unsupported (001) nanosheet comprising 6 cationic layers of orthorhombic Pca21-HfO$_2$, biaxially strained by +3%, positive and negative faces capped with OH⁻ and H⁺ respectively, 1 of each per 28 Å² cell, polar axis [001] by r2SCAN+rVV10 (remark: not checked against measurements) => ⟨d$_M$–O⟩ for μ_2-O at the positive polar surface 2.05 angstrom, avg. Bader charge of O (CN = 2, +P surface) -1.31 e, ⟨d$_M$–O⟩ for μ_3-O at the positive polar surface 2.16 angstrom, avg. Bader charge of O (CN = 3, +P surface) -1.27 e, ⟨d$_M$–O⟩ for μ_4-O at the positive polar surface 2.24 angstrom, avg. Bader charge of O (CN = 4, +P surface) -1.36 e
unsupported (011) nanosheet comprising 6 cationic layers of orthorhombic Pca21-ZrO$_2$, polarized along c, with OH⁻ and H⁺ bound to the positive and negative surfaces respectively, each at a coverage of 1 per 38 Å² by r2SCAN+rVV10 (remark: not checked against measurements) => ⟨d$_M$–O⟩ for μ_2-O at the positive polar surface 1.99 angstrom, avg. Bader charge of O (CN = 2, +P surface) -1.26 e, ⟨d$_M$–O⟩ for μ_3-O at the positive polar surface 2.11 angstrom, avg. Bader charge of O (CN = 3, +P surface) -1.30 e, mean bond length ⟨d⟩ between OH and its 1 cation neighbour on the face with positive bound charge 1.94 angstrom, average Bader charge q$_B$ of OH attached to 1 cation on the positively polarised face -0.64 e